Computed values

diamond (111) with mixed Cl/F/H termination (1/3 ML each) under +1.5% strain was studied in GGA-PBEsol, where its grafting energy equals 0.826 eV per site.
Within VASP (PBE), F on strained Si(111) (ε = +0.45%) is found to have a grafting energy of -0.846 eV per site.
(2/3 ML Cl + 1/3 ML H)/Ge(111) under an applied strain of +0.5% was studied in GGA-PBEsol, where its grafting energy equals -0.333 eV per site.
Br-terminated Si-face 3C-SiC(111) was studied in VASP (PBE), where its grafting energy equals 0.424 eV per site.
Within GGA-PBEsol, the 3C-SiC(111) C face with a mixed CN/H (2:1) termination at a strain of +0.8% is found to have a grafting energy of 0.345 eV per site.